hexagonal Cr₃Li₂NbO₈ [No. 186] | r2SCAN+U | nearest-neighbour Li–O distance: 1.76 Å | nearest-neighbour Cr–O distance: 1.94 Å | nearest-neighbour Nb–O distance: 1.95 Å
monoclinic CaPtZn₁₁ [No. 12] | DFT (r2SCAN) | L*: 86 | colour parameter a*: 1 | b* value: 4 | CIELAB chroma C*: 4
rhombohedral BNi₆SiY₂ [No. 166] | DFT (r2SCAN) | mean ε2 over 800–2500 nm (interband only, no Drude term): 51
hexagonal MgO [No. 186] | DFT (r2SCAN) | energy spacing of the two uppermost valence bands: 0.03 eV